According to r2SCAN+rVV10, SbXeF7 (space group P21/c) has an electron effective mass m* of 2.60 m₀.
At the r2SCAN+rVV10 level, rubidium manganese telluride (Rb2MnTe2) (space group Ibam) shows an electron effective mass m* of 3.10 m₀.
According to r2SCAN+U, CoSn2V3P6O24 (space group P1) has an electron effective mass m* of 37.00 m₀.
At the r²SCAN level, Al10Si2O19 (space group Pm) shows an electron effective mass m* of 0.65 m₀.
According to r2SCAN+rVV10, C13H10N4O (space group P-1) has an electron effective mass m* of 2.50 m₀.
According to r²SCAN, lanthanum technetium oxide (La3TcO7) (space group Cmcm) has an electron effective mass m* of 4.80 m₀.
According to r²SCAN, CsAg(BF4)2 (space group R-3) has an electron effective mass m* of 0.87 m₀.
According to r²SCAN, Mg2CdPuO6 (space group R3) has an electron effective mass m* of 19.00 m₀.
At the r²SCAN level, LaCuS2 (space group P21/c) shows an electron effective mass m* of 0.71 m₀.
According to r²SCAN, Ga2Fr2Sb2O7 (space group P-3m1) has an electron effective mass m* of 0.95 m₀.
At the r2SCAN+rVV10 level, IrKH2Cl8 (space group P-1) shows an electron effective mass m* of 6.30 m₀.
According to r²SCAN, Mo2NdSbO9 (space group C2/c) has an electron effective mass m* of 3.20 m₀.
At the r2SCAN+rVV10 level, C24H12Br2O6 (space group P-1) shows an electron effective mass m* of 4.20 m₀.
At the r2SCAN+rVV10 level, BaSr4S5 (space group Immm) shows an electron effective mass m* of 0.45 m₀.
According to r²SCAN, MnCaPH (space group P4/nmm) has an electron effective mass m* of 1.50 m₀.
According to r2SCAN+rVV10, potassium yttrium neptunium selenide (K4Y3NpSe8) (space group R-3m) has an electron effective mass m* of 0.60 m₀.
According to r²SCAN, barium terbium silver sulfide (Ba2TbAg5S6) (space group C2/m) has an electron effective mass m* of 0.56 m₀.
At the r2SCAN+U level, LiAg3Mn2O6 (space group C2/m) shows an electron effective mass m* of 0.77 m₀.
According to r2SCAN+rVV10, rubidium potassium calcium bromide (Rb2KCaBr5) (space group Immm) has an electron effective mass m* of 0.43 m₀.
According to r2SCAN+U, potassium manganese chloride (KMnCl3) (space group P4/mbm) has an electron effective mass m* of 1.10 m₀.
At the r²SCAN level, samarium palladium oxide (Sm2PdO4) (space group Cmce) shows an electron effective mass m* of 1.80 m₀.
At the r2SCAN+rVV10 level, C14H12N2O (space group P-1) shows an electron effective mass m* of 5.50 m₀.
According to r2SCAN+U, rubidium lanthanum cerium oxide (Rb2LaCeO4) (space group P2/m) has an electron effective mass m* of 0.72 m₀.
According to r2SCAN+U, Ca2FeAlO5 (space group Pnma) has an electron effective mass m* of 42.00 m₀.